Computed values

## B_Si close to the SiO₂–Si(001) interface, at a depth of 0.6 Å in the Si from interface 1
HSE results
remark: one site in one model; this method missed its lab check
0/-1 trap level above the silicon valence band edge: 0.64 eV

## H interstitial near the interfaces of HfO₂ on SiO₂ on Si(110), 6.5 Å on the Si side of interface 1, the top Si(110) face under SiO₂, coordinated by 2 Si at charge +1 and by 1 Si at charge -1
TASK results
remark: one site in one model; a metastable level in HSE06; the same calculation in HSE06 missed its lab check
+1/0 trap level above the silicon valence band edge: 0.77 eV
0/-1 trap level above the silicon valence band edge: 0.50 eV